GaAsS4 (I-4) by PET-OMAD-S+D3(BJ) (machine-learned potential) (remark: doubtful: it relaxed to a cell whose proportions differ from the given one's by over 8%) -> B_0 31 GPa